NiCo2Fe (P4/mmm, #123), biaxially strained by +2.4% in the (001) plane by PBEsol → strain along the (001) plane normal -2.858 %
chalcopyrite silver aluminum ditelluride, biaxially strained by +1.5% in the (001) plane by PBE → strain along the (001) plane normal -1.970 %
HfGeZrTiO8 (I-4), +2.4% biaxial strain in the (001) plane by r2SCAN → strain along the (001) plane normal -1.746 %
VHfCN (P4/mmm), -1% biaxial strain in the (001) plane by PBE → strain along the (001) plane normal 0.322 %